DFT results

- SnGeSi4N8 in Pm: DFT (PBE) (remark: doubtful) E_f -0.60 eV/atom